First-principles data

## OsO₂Cl₂ (I4/mmm), free-standing 2D crystal, layer count 1
HISS results
remark: doubtful: this k-mesh is coarse for a metal
WF: 7.5 eV